Crystal & Space group & Case & Functional & Result \\
\hline
MgSbTe2I & C2/m & - & WC & computed E_gap 1.16 eV \\
Cu2EuBaSe2F2 & P4mm & biaxial ε∥ = +2%, (001) plane & r2SCAN & highest spin moment of any atom 6.568 μB \\